DFT results

hybrid DFT (HSE06) run on NaLiBi2O6 [P-1] finished: volume = 13.6 Å³ per atom
DFT (r2SCAN) run on Ag4Cd2Al3 [Amm2] finished: volume = 17.6 Å³ per atom